According to ωB97X-D3(BJ), gaseous BrNO⁻ (doublet, in loosely held pieces, anion of: nitrosyl bromide) has a zero-point energy correction of 0.137 eV.